DFT results

Calculations on Pt2P3N (P21) with DFT-HSE06 (remark: doubtful) yield an energy of mixing from PtN2 and PtP2 in the Pa-3 structure of 92.97 meV/atom and a hole mass (harmonic mean over directions) of 0.248 m_e.